crystal; symmetry; case; method; remark; result
antiperovskite La3InO; Pm-3m, no. 221; under uniaxial strain of +0.75% in the [110] direction; DFT-r2SCAN; without LO-TO splitting; highest-frequency Γ mode without LO–TO splitting 332 cm⁻¹
cubic ordered Ta0.5Nb0.5W0.5Mo0.5; F-43m, no. 216; -; mBEEF; -; calculated energy band gap 0.00 eV
hexagonal AgAlO2 (silver aluminate); P63/mmc, no. 194; -; WC; -; calculated direct gap E_g,dir 2.511 eV
SrCa2Mg6Sb6; P-31m; -; vdW-DF2; -; electron effective mass 0.31 m₀